DFT results

1. orthorhombic FeAl (Imma): r2SCAN ε″ (interband, 3 eV) 13, ε″ (interband, 5 eV) 13
2. Sr2Rh3AuSn4 (P-4m2): r2SCAN ε″ (interband, 0.5 eV) 93, ε″ (interband, 0.75 eV) 51, ε″ (interband, 1 eV) 28, ε″ (interband, 1.25 eV) 20, ε″ (interband, 1.5 eV) 13, ε″ (interband, 2 eV) 11